Computed values

tetragonal ordered ZnGe0.5Si0.5P2 [#121]; optB88-vdW; calculated minimum direct band gap: 0.585 eV
orthorhombic AuRbSe [#63]; hybrid DFT (HSE06); calculated minimum direct band gap: 2.888 eV
rhombohedral BiZnAsSe [#160]; hybrid DFT (HSE06); calculated minimum direct band gap: 0.635 eV; directionally averaged hole effective mass (harmonic mean): 0.299 m0
orthorhombic PdSrH4 [#71], +1.5% [001]/[100] shear strain; DFT (r2SCAN); calculated minimum direct band gap: 2.487 eV